First-principles data

| Formula | Space group | Method | Formation energy per atom [eV per atom] |
|---|---|---|---|
| Sr3ZnN2O | P4/mmm | TM | -1.22 |